| compound | space group | method | result |
|---|---|---|---|
| Bi1 Cu2 In6 Tl1 | P4mm, No. 99 | r2SCAN meta-GGA | logarithmic average phonon frequency ω_log in r2SCAN 6.0 meV; defect-free London length λ_L with the r2SCAN functional 48 nm; coherence length ξ of the defect-free superconductor calculated with the r2SCAN functional 240 nm; relative width of the superconducting gap distribution on the Fermi surface (r2SCAN functional) 33 %; twice the first moment of the Eliashberg function α²F(ω) in r2SCAN 59 meV² |
| cubic tantalum carbide | - | r2SCAN meta-GGA | logarithmic average phonon frequency ω_log in r2SCAN 19.7 meV; defect-free London length λ_L with the r2SCAN functional 33 nm; coherence length ξ of the defect-free superconductor calculated with the r2SCAN functional 58 nm; relative width of the superconducting gap distribution on the Fermi surface (r2SCAN functional) 26 %; twice the first moment of the Eliashberg function α²F(ω) in r2SCAN 1237 meV² |
| Mg2IrH3 | Fmmm | r2SCAN meta-GGA | logarithmic average phonon frequency ω_log in r2SCAN 29.4 meV; twice the first moment of the Eliashberg function α²F(ω) in r2SCAN 540 meV² |
| Cd2 Si2 Sr1 | I4/mmm, No. 139 | r2SCAN meta-GGA | logarithmic average phonon frequency ω_log in r2SCAN 11.7 meV; defect-free London length λ_L with the r2SCAN functional 64 nm; coherence length ξ of the defect-free superconductor calculated with the r2SCAN functional 7893 nm; twice the first moment of the Eliashberg function α²F(ω) in r2SCAN 117 meV² |
| La1 Pt1 | Cmcm, No. 63 | r2SCAN meta-GGA | logarithmic average phonon frequency ω_log in r2SCAN 8.4 meV; defect-free London length λ_L with the r2SCAN functional 45 nm; coherence length ξ of the defect-free superconductor calculated with the r2SCAN functional 1666 nm; twice the first moment of the Eliashberg function α²F(ω) in r2SCAN 45 meV² |
| Al1 Ge2 Nb12 Sb1 | Fm-3, No. 202 | r2SCAN meta-GGA | logarithmic average phonon frequency ω_log in r2SCAN 15.5 meV; defect-free London length λ_L with the r2SCAN functional 97 nm; coherence length ξ of the defect-free superconductor calculated with the r2SCAN functional 4 nm; relative width of the superconducting gap distribution on the Fermi surface (r2SCAN functional) 26 %; twice the first moment of the Eliashberg function α²F(ω) in r2SCAN 534 meV² |
| Pb1 Pt1 Sr1 | Pnma, No. 62 | r2SCAN meta-GGA | logarithmic average phonon frequency ω_log in r2SCAN 7.1 meV; defect-free London length λ_L with the r2SCAN functional 77 nm; coherence length ξ of the defect-free superconductor calculated with the r2SCAN functional 4240 nm; λ⟨ω²⟩ 30 meV² |
| Al1 Mo1 Nb2 Zr2 | Cmcm, No. 63 | r2SCAN meta-GGA | logarithmic average phonon frequency ω_log in r2SCAN 14.5 meV; defect-free London length λ_L with the r2SCAN functional 75 nm; coherence length ξ of the defect-free superconductor calculated with the r2SCAN functional 23 nm; relative width of the superconducting gap distribution on the Fermi surface (r2SCAN functional) 63 %; twice the first moment of the Eliashberg function α²F(ω) in r2SCAN 260 meV² |
| Ga1 Pd2 Si1 | Fm-3m, No. 225 | r2SCAN meta-GGA | logarithmic average phonon frequency ω_log in r2SCAN 9.1 meV; defect-free London length λ_L with the r2SCAN functional 38 nm; coherence length ξ of the defect-free superconductor calculated with the r2SCAN functional 130 nm; relative width of the superconducting gap distribution on the Fermi surface (r2SCAN functional) 40 %; twice the first moment of the Eliashberg function α²F(ω) in r2SCAN 151 meV² |
| Cu1 Hf2 | I4/mcm, No. 140 | r2SCAN meta-GGA | logarithmic average phonon frequency ω_log in r2SCAN 7.7 meV; defect-free London length λ_L with the r2SCAN functional 81 nm; coherence length ξ of the defect-free superconductor calculated with the r2SCAN functional 19 nm; relative width of the superconducting gap distribution on the Fermi surface (r2SCAN functional) 31 %; twice the first moment of the Eliashberg function α²F(ω) in r2SCAN 138 meV² |
| B4 Ir1 Rh4 Sr2 | Fmmm, No. 69 | r2SCAN meta-GGA | logarithmic average phonon frequency ω_log in r2SCAN 27.8 meV; defect-free London length λ_L with the r2SCAN functional 70 nm; coherence length ξ of the defect-free superconductor calculated with the r2SCAN functional 92 nm; relative width of the superconducting gap distribution on the Fermi surface (r2SCAN functional) 101 %; twice the first moment of the Eliashberg function α²F(ω) in r2SCAN 935 meV² |
| Ga1 Mg3 N1 | Pm-3m, No. 221 | r2SCAN meta-GGA | logarithmic average phonon frequency ω_log in r2SCAN 23.5 meV; twice the first moment of the Eliashberg function α²F(ω) in r2SCAN 315 meV² |
| Hg2 Nb4 O5 | P4/mmm, No. 123 | r2SCAN meta-GGA | logarithmic average phonon frequency ω_log in r2SCAN 9.9 meV; defect-free London length λ_L with the r2SCAN functional 77 nm; coherence length ξ of the defect-free superconductor calculated with the r2SCAN functional 164 nm; relative width of the superconducting gap distribution on the Fermi surface (r2SCAN functional) 85 %; λ⟨ω²⟩ 517 meV² |
| Be5 Ca4 Na1 Si5 | P-6m2, No. 187 | r2SCAN meta-GGA | logarithmic average phonon frequency ω_log in r2SCAN 35.4 meV; defect-free London length λ_L with the r2SCAN functional 84 nm; coherence length ξ of the defect-free superconductor calculated with the r2SCAN functional 3210 nm; relative width of the superconducting gap distribution on the Fermi surface (r2SCAN functional) 139 %; twice the first moment of the Eliashberg function α²F(ω) in r2SCAN 736 meV² |
| Bi3 Ir2 Ni1 Zr3 | Imm2, No. 44 | r2SCAN meta-GGA | logarithmic average phonon frequency ω_log in r2SCAN 13.7 meV; defect-free London length λ_L with the r2SCAN functional 115 nm; coherence length ξ of the defect-free superconductor calculated with the r2SCAN functional 1382 nm; twice the first moment of the Eliashberg function α²F(ω) in r2SCAN 101 meV² |
| Mg1 Sn1 Y1 | I4/mmm, No. 139 | r2SCAN meta-GGA | logarithmic average phonon frequency ω_log in r2SCAN 15.7 meV; twice the first moment of the Eliashberg function α²F(ω) in r2SCAN 66 meV² |
| NaPtH3 | Pm-3m | r2SCAN meta-GGA | logarithmic average phonon frequency ω_log in r2SCAN 99.8 meV; twice the first moment of the Eliashberg function α²F(ω) in r2SCAN 4697 meV² |
| HfNbSi | Pnma | r2SCAN meta-GGA | logarithmic average phonon frequency ω_log in r2SCAN 20.5 meV; twice the first moment of the Eliashberg function α²F(ω) in r2SCAN 213 meV² |
| Al1 Nb6 Te1 | F4132, No. 210 | r2SCAN meta-GGA | logarithmic average phonon frequency ω_log in r2SCAN 17.4 meV; defect-free London length λ_L with the r2SCAN functional 91 nm; coherence length ξ of the defect-free superconductor calculated with the r2SCAN functional 14 nm; relative width of the superconducting gap distribution on the Fermi surface (r2SCAN functional) 27 %; twice the first moment of the Eliashberg function α²F(ω) in r2SCAN 360 meV² |
| Ag3 Pt1 | Pm-3m, No. 221 | r2SCAN meta-GGA | logarithmic average phonon frequency ω_log in r2SCAN 11.8 meV; twice the first moment of the Eliashberg function α²F(ω) in r2SCAN 25 meV² |
| rock-salt tin arsenide | - | r2SCAN meta-GGA | logarithmic average phonon frequency ω_log in r2SCAN 13.6 meV; defect-free London length λ_L with the r2SCAN functional 28 nm; coherence length ξ of the defect-free superconductor calculated with the r2SCAN functional 833 nm; relative width of the superconducting gap distribution on the Fermi surface (r2SCAN functional) 27 %; twice the first moment of the Eliashberg function α²F(ω) in r2SCAN 115 meV² |
| Ag2 Si2 Sr1 | I4/mmm, No. 139 | r2SCAN meta-GGA | logarithmic average phonon frequency ω_log in r2SCAN 18.4 meV; λ⟨ω²⟩ 154 meV² |
| B8 In3 Mg6 Sc1 | P-6m2, No. 187 | r2SCAN meta-GGA | logarithmic average phonon frequency ω_log in r2SCAN 25.2 meV; defect-free London length λ_L with the r2SCAN functional 41 nm; coherence length ξ of the defect-free superconductor calculated with the r2SCAN functional 531 nm; relative width of the superconducting gap distribution on the Fermi surface (r2SCAN functional) 597 %; twice the first moment of the Eliashberg function α²F(ω) in r2SCAN 1125 meV² |
| Ge2 Pd2 Th1 | I4/mmm, No. 139 | r2SCAN meta-GGA | logarithmic average phonon frequency ω_log in r2SCAN 10.0 meV; defect-free London length λ_L with the r2SCAN functional 48 nm; coherence length ξ of the defect-free superconductor calculated with the r2SCAN functional 876 nm; twice the first moment of the Eliashberg function α²F(ω) in r2SCAN 83 meV² |
| ScZrS2 | P63/mmc | r2SCAN meta-GGA | logarithmic average phonon frequency ω_log in r2SCAN 24.9 meV; twice the first moment of the Eliashberg function α²F(ω) in r2SCAN 246 meV² |
| CaPt3As | I4mm | r2SCAN meta-GGA | logarithmic average phonon frequency ω_log in r2SCAN 11.9 meV; clean-limit London penetration depth 64 nm; coherence length ξ of the defect-free superconductor calculated with the r2SCAN functional 496 nm; twice the first moment of the Eliashberg function α²F(ω) in r2SCAN 113 meV² |
| K1 O6 Os2 | Fm-3m, No. 225 | r2SCAN meta-GGA | logarithmic average phonon frequency ω_log in r2SCAN 44.4 meV; twice the first moment of the Eliashberg function α²F(ω) in r2SCAN 697 meV² |
| Ca2 H6 Rh1 | Fm-3m, No. 225 | r2SCAN meta-GGA | logarithmic average phonon frequency ω_log in r2SCAN 60.5 meV; twice the first moment of the Eliashberg function α²F(ω) in r2SCAN 3105 meV²; μ₀H_c(0 K) 0 mT |
| Ag1 B2 Li1 | R3m, No. 160 | r2SCAN meta-GGA | logarithmic average phonon frequency ω_log in r2SCAN 43.1 meV; defect-free London length λ_L with the r2SCAN functional 49 nm; coherence length ξ of the defect-free superconductor calculated with the r2SCAN functional 27 nm; relative width of the superconducting gap distribution on the Fermi surface (r2SCAN functional) 182 %; twice the first moment of the Eliashberg function α²F(ω) in r2SCAN 2823 meV² |
| B4 C4 Sc1 Y1 | P4/m, No. 83 | r2SCAN meta-GGA | logarithmic average phonon frequency ω_log in r2SCAN 35.0 meV; defect-free London length λ_L with the r2SCAN functional 52 nm; coherence length ξ of the defect-free superconductor calculated with the r2SCAN functional 238 nm; relative width of the superconducting gap distribution on the Fermi surface (r2SCAN functional) 58 %; twice the first moment of the Eliashberg function α²F(ω) in r2SCAN 1248 meV² |
| Ga1 Ge1 Pd1 | F-43m, No. 216 | r2SCAN meta-GGA | logarithmic average phonon frequency ω_log in r2SCAN 9.5 meV; defect-free London length λ_L with the r2SCAN functional 35 nm; coherence length ξ of the defect-free superconductor calculated with the r2SCAN functional 298 nm; relative width of the superconducting gap distribution on the Fermi surface (r2SCAN functional) 37 %; twice the first moment of the Eliashberg function α²F(ω) in r2SCAN 128 meV² |
| Au1 Pb1 Tl1 | F-43m, No. 216 | r2SCAN meta-GGA | logarithmic average phonon frequency ω_log in r2SCAN 4.9 meV; defect-free London length λ_L with the r2SCAN functional 37 nm; coherence length ξ of the defect-free superconductor calculated with the r2SCAN functional 363 nm; relative width of the superconducting gap distribution on the Fermi surface (r2SCAN functional) 11 %; twice the first moment of the Eliashberg function α²F(ω) in r2SCAN 33 meV² |